Computed values

1. gaseous 2-C4F6, name: hexafluoro-2-butyne: binary-encounter-Bethe (BEB) theory on G0W0 levels//ωB97X-D3(BJ) (remark: this method missed its lab check) maximum total electron ionization cross section σ_max 12.7 Å²
2. gaseous Al(CH2tBu)Cl2, name: dichloro(neopentyl)aluminium: binary-encounter-Bethe (BEB) theory on Hartree-Fock orbitals with an ωB97M-V threshold (remark: this method missed its lab check) maximum total electron ionization cross section σ_max 21.4 Å²
3. gaseous SiCl3(acac), name: (acetylacetonato)trichlorosilane: binary-encounter-Bethe (BEB) theory on Hartree-Fock orbitals with an ωB97M-V threshold (remark: this method missed its lab check) maximum total electron ionization cross section σ_max 24.5 Å²
4. gaseous InCl2(hfac), name: dichloro(hexafluoroacetylacetonato)indium: binary-encounter-Bethe (BEB) theory on Hartree-Fock orbitals with an ωB97M-V threshold (remark: this method missed its lab check) maximum total electron ionization cross section σ_max 23.0 Å²
5. gaseous Ir(CO)2, name: dicarbonyliridium: binary-encounter-Bethe (BEB) theory on G0W0 levels//ωB97X-D3(BJ) (remark: not checked against measurements) maximum total electron ionization cross section σ_max 13.3 Å², electron ionization (EI) cross-section peak energy 78 eV
6. gaseous Mn(EtCp)2, name: bis(ethylcyclopentadienyl)manganese: binary-encounter-Bethe (BEB) theory on G0W0 levels//ωB97X-D3(BJ) (remark: not checked against measurements; a ground state's spin is unsure) maximum total electron ionization cross section σ_max 41.1 Å², electron ionization (EI) cross-section peak energy 74 eV
7. gaseous Ti(NH2)(NMe2)2, name: amidobis(dimethylamido)titanium: binary-encounter-Bethe (BEB) theory on G0W0 levels//ωB97X-D3(BJ) (remark: not checked against measurements) maximum total electron ionization cross section σ_max 25.1 Å², electron ionization (EI) cross-section peak energy 74 eV
8. gaseous AlH2(NEtMe2), name: (ethyldimethylamine)dihydridoaluminium: binary-encounter-Bethe (BEB) theory on G0W0 levels//ωB97X-D3(BJ) (remark: this method missed its lab check) maximum total electron ionization cross section σ_max 18.7 Å²
9. gaseous GeF2(OH)2, name: difluorodihydroxygermane: binary-encounter-Bethe (BEB) theory on G0W0 levels//ωB97X-D3(BJ) (remark: this method missed its lab check) maximum total electron ionization cross section σ_max 8.60 Å²
10. gaseous AsH2, name: arsenic dihydride: binary-encounter-Bethe (BEB) theory on Hartree-Fock orbitals with an ωB97M-V threshold (remark: this method missed its lab check) maximum total electron ionization cross section σ_max 5.07 Å²
11. gaseous HMe-amd, name: N,N'-dimethylacetamidine: binary-encounter-Bethe (BEB) theory on G0W0 levels//ωB97X-D3(BJ) (remark: this method missed its lab check) maximum total electron ionization cross section σ_max 16.2 Å²
12. gaseous Ag(NH3), name: amminesilver: binary-encounter-Bethe (BEB) theory on G0W0 levels//ωB97X-D3(BJ) (remark: not checked against measurements) maximum total electron ionization cross section σ_max 10.4 Å², electron ionization (EI) cross-section peak energy 72 eV
13. gaseous POF3, name: phosphoryl fluoride: binary-encounter-Bethe (BEB) theory on G0W0 levels//ωB97X-D3(BJ) (remark: this method missed its lab check) maximum total electron ionization cross section σ_max 6.94 Å²
14. gaseous GeMe3(OSiMe3), name: trimethyl(trimethylsiloxy)germane: binary-encounter-Bethe (BEB) theory on G0W0 levels//ωB97X-D3(BJ) (remark: this method missed its lab check) maximum total electron ionization cross section σ_max 27.9 Å²
15. gaseous RuO2, name: ruthenium dioxide: binary-encounter-Bethe (BEB) theory on G0W0 levels//ωB97X-D3(BJ) (remark: not checked against measurements) maximum total electron ionization cross section σ_max 8.67 Å², electron ionization (EI) cross-section peak energy 88 eV
16. gaseous GeCl2(OMe), name: dichloro(methoxo)germanium: binary-encounter-Bethe (BEB) theory on G0W0 levels//ωB97X-D3(BJ) (remark: this method missed its lab check) maximum total electron ionization cross section σ_max 14.6 Å²